Calculated properties

* a free-standing (110) film of 10 cation layers cut from polar orthorhombic (Pca21) Hf0.5Zr0.5O2, polar axis c, Hf and Zr in alternate planes, bare: r2SCAN+rVV10 (remark: not checked against measurements) mean cation Bader charge in cation layer 1 (counted from the surface, mean of both faces) 2.59 e, mean cation Bader charge in cation layer 2 (counted from the surface, mean of both faces) 2.66 e, mean cation Bader charge in cation layer 3 (counted from the surface, mean of both faces) 2.67 e, mean cation Bader charge in cation layer 4 (counted from the surface, mean of both faces) 2.67 e, mean cation Bader charge in cation layer 5 (counted from the surface, mean of both faces) 2.67 e
* isolated slab with 6 metal-atom layers built from bulk P21/c HfO2 in the (100) orientation, +3% equibiaxial strain, adsorbate-free: r2SCAN+rVV10 (remark: not checked against measurements) mean cation Bader charge in cation layer 1 (counted from the surface, mean of both faces) 2.57 e, mean cation Bader charge in cation layer 2 (counted from the surface, mean of both faces) 2.64 e, mean cation Bader charge in cation layer 3 (counted from the surface, mean of both faces) 2.65 e